Calculations on an interstitial H atom (Hᵢ) in mercury zinc beryllium telluride HgZn₂Be₃Te₆ (space group Pmc2₁) with r²SCAN, against HSE06's band edges yield a defect's donor level, below the conduction-band bottom of 1.39 eV, a defect's acceptor level, above the valence-band top of 0.41 eV, a defect's deepest level, from the nearer band edge of 0.41 eV and a formation energy of interstitial H⁺ at the valence-band top of 1.45 eV.